Simulation summary

Crystal & Symmetry & System & Theory & Remark & Result \\
\hline
β-Si$_{3}$N$_{4}$(0001) with 6.0 × 10¹⁴ cm⁻² OH and 6.0 × 10¹⁴ cm⁻² NH & - & reaction O-H* + Ru(EtCp)2 → O-Ru(EtCp)* + EtCpH (Ru(EtCp)2 = bis(ethylcyclopentadienyl)ruthenium) at a full inhibitor layer of bis(dimethylamino)dimethylsilane (bound by SiMe2(NMe2)2 + H* → SiC4H12N* + C2H7N; 2.0 per nm²), less one molecule per cell,, 1.50 nm² slab cell, gas phase at 10 Pa & transition-state theory on ωB97M-V//r2SCAN+rVV10 & not checked against measurements; from a constrained structure, not a true saddle; the slab has a lower form; with estimated vibrations & Arrhenius activation energy at 250 °C, relative to the adsorbed state 1.72 eV; log k (base 10, k in s⁻¹) for the surface reaction from the adsorbed state at 250 °C -3.4; log10 of the reverse rate constant in s⁻¹ at 250 °C 12.6; base-10 logarithm of the reactive sticking coefficient, 250 °C -17.6 \\
pair of neutral O and Pd atoms in vacuum & - & lowest-energy spin-unrestricted solution found & scalar-relativistic r2SCAN & - & number of spin-up minus spin-down electrons with the atoms 0.2 Å apart 2; number of spin-up minus spin-down electrons with the atoms 0.25 Å apart 2; number of spin-up minus spin-down electrons with the atoms 0.3 Å apart 2; number of spin-up minus spin-down electrons with the atoms 0.35 Å apart 2; number of spin-up minus spin-down electrons with the atoms 0.4 Å apart 2; number of spin-up minus spin-down electrons with the atoms 0.45 Å apart 2 \\
4H-SiC & P6$_{3}$mc, hexagonal & Ti interstitial, 4H polytype, charge +2, spin 1, about C3v symmetry, nucleus: C with 4 Si at 1.88 to 1.89 Å, 4.81 Å from the atom with the most spin, mean of 6 alike & r2SCAN on HSE06 geometries & in a test radical the isotropic part was over 25% off the all-electron value & A$_{iso}$(¹³C) 2.92 MHz; anisotropic ¹³C HFC A$_{aniso}$ (A∥ = A$_{iso}$ + 2A_aniso) 0.29 MHz \\
OH-terminated hexagonal La$_{2}$O$_{3}$(0001) at a coverage of 10.0 OH nm⁻² & - & reaction SiMe3(NMe2) → SiMe3* + NMe2* (with further changes of bonds; SiMe3(NMe2) = (dimethylamino)trimethylsilane), in-plane cell area 1.20 nm² & r2SCAN+rVV10 & the slab has a lower form; the surface has many forms, and lower ones may exist & atoms-in-molecules (AIM) charge of the reacting La atom at the transition state 2.11 e; atoms-in-molecules (AIM) charge of the reacting O atom at the transition state -1.42 e; atoms-in-molecules (AIM) charge of the reacting Si atom at the transition state 3.01 e; atoms-in-molecules (AIM) charge of the reacting N atom at the transition state -1.34 e \\
amorphous In-Ga-Zn-O (In:Ga:Zn = 2:1:3) & - & Zn atom (neighbours O at 1.89, 1.96 and 1.98 Å; nearest metal In at 2.77 Å; 1.91 Å from the defect) with the most spin in its sphere at an O vacancy (charge +1; the missing O was bonded to 3 In and 1 Zn; nearest metals Zn at 1.9 Å, In at 2.1 Å, In at 2.6 Å, In at 2.6 Å and In at 3.2 Å) & LAK on r2SCAN geometries & not checked against measurements; a learned potential made the glass; it may ionize in a larger cell; the isotropic part lacks core polarization; this form is never the stable one in HSE06 & ⁶⁷Zn isotropic hf coupling 296 MHz; ⁶⁷Zn hyperfine coupling A$_{xx}$ (smallest-magnitude principal value) 282 MHz; principal value of A(⁶⁷Zn) with the second-largest magnitude 286 MHz; principal ⁶⁷Zn hyperfine coupling constant of largest magnitude 320 MHz \\
Si & Fd-3m, cubic & ordered Sn-for-Si substitution (1 per 8 Si sites), electrically neutral P-43m cell of Si$_{7}$Sn, tensile test along [111], fully relaxed apart from the imposed strain & HSE06 on r2SCAN geometries & not checked against measurements; a rough estimate, from a coarse k-mesh; earlier instabilities weren't tested & ideal tensile strength estimated at the r2SCAN peak strain 19.6 GPa \\
gas-phase reaction Al(CH3)3 + SiH(OSiH3)3 → Al(Si(OSiH3)3)(CH3)2 + CH4 & - & second reactant: a molecular model of a hydride; surface modeled: silica & ωB97M-V//ωB97X-D3(BJ) & not checked against measurements; the new group bends back onto the metal, which a surface may not allow & molar reaction enthalpy Δ$_{r}$H at T = 298 K 13.7 kJ/mol; Gibbs free energy of reaction at 100 °C and 1 bar 24.9 kJ/mol; Gibbs free energy of reaction at 200 °C and 1 bar 27.9 kJ/mol; Gibbs free energy of reaction at 300 °C and 1 bar 30.9 kJ/mol; Gibbs free energy of reaction at 400 °C and 1 bar 33.9 kJ/mol \\
Ge–H cleavage of GeH(GeH$_{3}$)$_{2}$-H by HF$_{2}$⁻ (germanium cluster model, aqueous) & - & no further explicit waters, etchant at 1 mol/L, direct path with no adduct & PBE0-D3(BJ)/SMD//B3LYP-D4 & this method missed its lab check; with so few waters the separated reactants lie too high, so the etchant seems too reactive & reactant-complex free energy at 25 °C, referenced to the free reactants 26.1 kJ/mol; Gibbs energy of activation Δ‡G from separated reactants (germanium–fluorine bond formation, germanium–hydrogen bond cleavage and hydrogen transfer, T = 25 °C) 124.6 kJ/mol; G(product complex) − G(separated reactants) at 25 °C 37.4 kJ/mol \\
α-YC$_{2}$ & - & - & LAK & not checked against measurements & ballistic conductance per unit area across the (001) plane 0.824 ×10¹⁵ S/m²; ballistic conductance per unit area across the (100) plane 0.652 ×10¹⁵ S/m²; ballistic conductance per unit area across the (110) plane 0.601 ×10¹⁵ S/m²; ballistic conductance per unit area across the (101) plane 0.705 ×10¹⁵ S/m²; ballistic conductance per unit area across the (111) plane 0.643 ×10¹⁵ S/m²; ballistic conductance per area, mean over all planes 0.701 ×10¹⁵ S/m² \\
RuAl & Pm-3m, cubic & glide on (110) with slip vector 1/2[1-11], 2% in-plane biaxial compression & LDA on r2SCAN geometries & not checked against measurements & unstable stacking energy, atoms relaxed laterally as well as along the fault normal 1020 mJ/m² \\
EtOH adsorbed on bare NiSi(010), in the setting Pnma, whose b is the shortest axis & - & adsorbed without dissociation, 0.89/nm² & r2SCAN+rVV10 & the thin slab distorts; the surface is metastable, as it has a lower form & net Bader charge of the adsorbate -0.15 e; adsorption-induced work function change -0.85 eV \\
bilayer α-In$_{2}$Se$_{3}$ with oppositely polarized layers (tetrahedral sides inward) in AcBbA BcCaB registry & - & stacking listed bottom to top, anions in uppercase & rev-vdW-DF2 with spin-orbit coupling & not checked against measurements; a layer's own planes slip at some shifts, so it may keep its form only by symmetry & V$_{top}$ − V$_{bottom}$ (mean electrostatic potential at each layer's atoms) -10.9 mV \\
N_O in low-density a-InGaZnO$_{4}$ (4.75 g/cm³) & - & where the host O had one 1.82 Å bond to Ga and two bonds to In of 2.06 and 2.11 Å & DFT-HSE06 & a learned potential made the glass; not checked against measurements, and a related check on crystals missed; one site in one model & E(+1/-1) - E$_{VBM}$ 2.05 eV \\
heavily doped Ge (Fd-3m) with Al substituting for 0.463% of the host atoms (2.0×10²⁰ cm⁻³) & - & non-SOC calculation, ordered array of neutral impurities, host at its undoped r2SCAN lattice constants, conduction band edge defined at L & LAK on r2SCAN geometries & not checked against measurements & ratio of free-hole concentration to dopant concentration 1 \\
amorphous In-Ga-Zn-O (In:Ga:Zn = 10:1:1) & - & In atom (bonded to 5 O; to 6 O without the defect; 2.29 Å from the defect) at an O vacancy (charge 0; the missing O was bonded to 3 In; nearest metals In at 1.8 Å, In at 2.3 Å, In at 2.3 Å, In at 3.1 Å and In at 3.6 Å) & LAK on r2SCAN geometries & such values missed their lab check, which had only other elements; a learned potential made the glass; it may ionize in a larger cell & ¹¹⁵In NMR quadrupolar coupling parameter C_Q 340 MHz \\
[Si(C$_{6}$H$_{4}$O$_{2}$)$_{2}$(OH)]− in water & - & trigonal bipyramidal, singlet, ligand bound by 4 phenolic O; ligand, in any protonation state: catecholate & B3LYP-D4/C-PCM with no outer waters & - & harmonic wavenumber of the highest-frequency mode 3809 cm^-1 \\